Q: What does LC-ωPBE-D3(BJ)/SMD//B3LYP-D4 give for the aluminum silicate model compound Si(OH)3-OAl(OH)2(H2O) undergoing H3PO4-facilitated Si–O hydrolysis in water (microsolvated by 3 extra waters, 1 mol/L etchant, associative route) (remark: this method missed its lab check; the metal has fewer neighbors than in many solids, so may react far more easily than its film; the metal may hold too few waters; forms with a further bridge, which can be much lower, were left out)?
A: The lg(k/s⁻¹) per bond from Eyring theory at 25 °C and c(etchant) = 1 mol/L is -1.3.

Task: estimate the LC-ωPBE-D3(BJ)/SMD//B3LYP-D4 result for the aqueous cleavage of the Si-N bond of Si(OPO(OH)2)(OH)2-NHSiH3 (a cluster model of nitride in phosphoric acid) by HO2⁻ (keeping its O-O bond) (microsolvated by 3 extra waters, 1 mol/L etchant, associative route) (remark: this method missed its lab check; the change with temperature is unreliable; ωB97M-V's Si-N barriers are far below those from measured etch rates).
Answer: lg(k/s⁻¹) per bond from Eyring theory at 80 °C and c(etchant) = 1 mol/L 4.9

Q: What does PBE0-D3(BJ)/SMD//B3LYP-D4 give for the aqueous oxidation of the Si-C bond of Si(OH)2F-CH3 (a cluster model of a low-k organosilicate) by H2O2 with F⁻ (3 further explicit waters, etchant at 1 mol/L, its parts already together, multistep oxidation) (remark: this method missed its lab check; the change with temperature is unreliable)?
A: The log10 of the Eyring rate constant per bond (s⁻¹) at 80 °C and 1 M preassociated etchant is -7.4.

Q: What does LC-ωPBE-D3(BJ)/SMD//B3LYP-D4 give for OH⁻-induced splitting of InF2(H2O)-NHIn(OH)2(H2O) (InN model cluster) at its In–N bond under aqueous conditions (hydrolysis in 1 M etchant with 3 extra explicit solvent waters) (remark: this method missed its lab check; the change with temperature is unreliable; the metal has fewer neighbors than in many solids, so may react far more easily than its film; the metal may hold too few waters; ωB97M-V's barriers on metals are below measured ones; forms with a further bridge, which can be much lower, were left out)?
A: The lg(k/s⁻¹) per bond from Eyring theory at 80 °C and c(etchant) = 1 mol/L is 3.0.

Task: estimate the r2SCAN-D4/SMD//B3LYP-D4 result for OH⁻-induced splitting of Al(OH)2(H2O)-PH2 (AlP model cluster) at its Al–P bond under aqueous conditions (hydrolysis in 1 M etchant with 3 extra explicit solvent waters) (remark: this method missed its lab check; the change with temperature is unreliable; the metal has fewer neighbors than in many solids, so may react far more easily than its film; the metal may hold too few waters; ωB97M-V's barriers on metals are below measured ones).
Answer: lg(k/s⁻¹) per bond from Eyring theory at 80 °C and c(etchant) = 1 mol/L 8.3

Q: What does LC-ωPBE-D3(BJ)/SMD//B3LYP-D4 give for the SiH(SiH3)2-H + HOCl reaction (aqueous Si-H oxidation, cluster model of Si) (oxidation in a single elementary step, 1 molar etchant, 3 more waters included explicitly) (remark: this method missed its lab check; only the oxidant's O transfer was searched, and its Cl transfer may be much faster)?
A: The lg(k/s⁻¹) per bond from Eyring theory at 25 °C and c(etchant) = 1 mol/L is -15.6.

Q: What does PBE0-D3(BJ)/SMD//B3LYP-D4 give for the scission of the Si-N bond of Si(NH2)2(OH)-NHSiH3 (a Si3N4 model cluster) by HF2⁻ in aqueous solution (cluster-continuum, 1 added explicit waters, etchant at 1 M, addition–elimination via an adduct) (remark: this method missed its lab check; the change with temperature is unreliable; probably overstates the barrier, as another protonated group would leave first; with so few waters the barrier may be far off; ωB97M-V's Si-N barriers are far below those from measured etch rates)?
A: The lg(k/s⁻¹) per bond from Eyring theory at 80 °C and c(etchant) = 1 mol/L is 3.0.

Q: What does PBE0-D3(BJ)/SMD//B3LYP-D4 give for Si-Si oxidation in the Si(SiH3)F2-SiH3 silicon cluster model by H2O2(aq) (with 2 extra water molecules treated explicitly, 1 mol L⁻¹ etchant, oxidation via a multistep mechanism) (remark: this method missed its lab check; the change with temperature is unreliable)?
A: The lg(k/s⁻¹) per bond from Eyring theory at 80 °C and c(etchant) = 1 mol/L is 2.2.

Task: estimate the r2SCAN-D4/SMD//B3LYP-D4 result for the aqueous cleavage of the Ge-H bond of GeH2(GeH3)-H (a cluster model of germanium) by acid hydrolysis with H3O⁺ (reactants plus 3 explicit H2O, etchant conc. 1 M, direct non-adduct route) (remark: this method missed its lab check; the change with temperature is unreliable; ωB97M-V's barriers for Ge and SiGe are far above those from measured etch rates).
Answer: lg(k/s⁻¹) per bond from Eyring theory at 80 °C and c(etchant) = 1 mol/L -8.2 and lg(k/s⁻¹) per bond from Eyring theory at 160 °C and c(etchant) = 1 mol/L -5.9

Q: What does PBE0-D3(BJ)/SMD//B3LYP-D4 give for Si–O bond cleavage in Si(OH)3-OAs(OH)2 (a cluster model of As-doped oxide) by H2F3⁻ in aqueous solution (microsolvated by 3 extra waters, 1 mol/L etchant, associative route) (remark: this method missed its lab check; the change with temperature is unreliable)?
A: The lg(k/s⁻¹) per bond from Eyring theory at 80 °C and c(etchant) = 1 mol/L is 3.4.

Q: What does PBE0-D3(BJ)/SMD//B3LYP-D4 give for the scission of the Si-N bond of Si(NHSiH3)(NH2)2-NHSiH3 (a Si3N4 model cluster) by H2F3⁻ in aqueous solution (microsolvated by 3 extra waters, 1 mol/L etchant, associative route) (remark: this method missed its lab check; the change with temperature is unreliable; probably overstates the barrier, as another protonated group would leave first; ωB97M-V's Si-N barriers are far below those from measured etch rates)?
A: The lg(k/s⁻¹) per bond from Eyring theory at 80 °C and c(etchant) = 1 mol/L is 5.9.

Task: estimate the PBE0-D3(BJ)/SMD//B3LYP-D4 result for water attack on cluster-modeled SiGe (GeH2(SiH3)-SiH3) with Ge-Si bond rupture in aqueous solution (1 further explicit water, in pure water, direct path with no adduct) (remark: this method missed its lab check; the change with temperature is unreliable; ωB97M-V's barriers for Ge and SiGe are far above those from measured etch rates).
Answer: lg(k/s⁻¹) per bond from Eyring theory in pure H2O at 80 °C -17.9 and lg(k/s⁻¹) per bond from Eyring theory in pure H2O at 160 °C -13.3